First-principles data

compound; system; method; shortest distance from the molecule's Si to an inhibitor's H [Å]; vertical distance of the precursor's Si above the undisturbed layer's highest heavy atom [Å]; Q_Bader(adsorbate) [e]
Mo(110) (clean surface); "bis(diethylamino)silane adsorbed on a full inhibitor layer of (dimethylamino)trimethylsilane (bound by SiMe3(NMe2) → SiC5H14N* + ½ H2; 2.0 per nm²), cell footprint 1.54 nm²"; r²SCAN+rVV10; 2.89; 1.2; -0.01